Computed values

Q: What does r²SCAN shifted to the HSE06 gap give for CsBeUN3 (P21/m)?
A: The refractive index at 589 nm (at 31° from a) is 2.13, the refractive index at 589 nm (at 56° from c) is 2.67 and the refractive index at 589 nm (along b) is 2.71.